Computed values

Compound  Space group  Case  Theory  Remark  Result
MgZn2WO6  R3  neutral W vacancy, 40-atom cell  HSE  doubtful  calculated max. energy gap near EF 1.796 eV
Ti3SiO8  P3m1  -  BEEF-vdW  doubtful: it includes the strain energy of another functional's geometry  enthalpy of formation -2.98 eV atom⁻¹
Cr2InSe4  I41/amd  Al substituting for In, 1 in 4  GGA-PBEsol  -  unit-cell parameter a 7.579 Å; c-axis lattice parameter 10.73 Å; average of the 4 shortest interatomic distances from the doping site 2.456 Å; ΔV_atom/V_atom -2.089 %
WPt2  -  (010) film, about 8 Å thick, with Pd for the outermost Pt  GGA-PBEsol  -  WF 4.97 eV
Sc4HfAl2  R-3m  -  MS0  doubtful: it includes the strain energy of another functional's geometry  enthalpy of formation -0.21 eV atom⁻¹
TiGeTe4  -  neutral Ti vacancy in a sheet, 36-atom cell, from the pure elements  r²SCAN  doubtful  defect formation energy 4.05 eV
TlCuTiTe3  P21/m  (010) surface, 3.9 Å film  r²SCAN  -  surface formation energy 0.20 J/m2
ScNiAl2(0 0 1) surface  Cmcm  13.3 Å film  HSE  -  calculated band gap 0.00 eV
orthorhombic CV2(0 0 1) surface  -  7.5 Å film  GGA-PBEsol  -  WF 3.43 eV
Ga4NP3  P3m1  neutral P antisite on the Ga site (site 2 of 4), 32-atom cell  r2SCAN+D3(BJ)  -  calculated HOMO-LUMO energy gap ΔEHL 0.000 eV
SrAuAg  Pnma  -  r2SCAN+SOC  -  electronic density of states near the Fermi level (within about 0.4 eV) 0.325 states/eV per atom
Rh8In(1 0 0) surface  I4/mmm  8.1 Å film  MVS  -  WF 4.24 eV